Computed values

1. protonolysis reaction SiH(CH$_{3}$)$_{3}$(g) + CH$_{3}$SH(g) → SiH(CH$_{3}$)$_{2}$(SCH$_{3}$)(g) + CH$_{4}$(g): ωB97X-D3(BJ) Si-S distance (new bond, first product) 2.13 Å, Si-S Mayer BO (bond formed, product 1) 1.11, first product's Hirshfeld charge on silicon 0.33 e, length of the newly formed H–C bond in the second product 1.10 Å, BO_Mayer(H–C) of the new bond in product 2 1.00
2. zincblende gallium(III) phosphide, complex formed by a Si atom occupying a Ga lattice site and a Ga vacancy, charge 0, Cs symmetry: r2SCAN (remark: the ground state's spin is unsure) average distance between the defect Si and its 4 neighbouring P atoms in a supercell of 64 lattice sites sampled at a single k-point 2.286 Å, net integrated spin magnetization 2 Bohr magnetons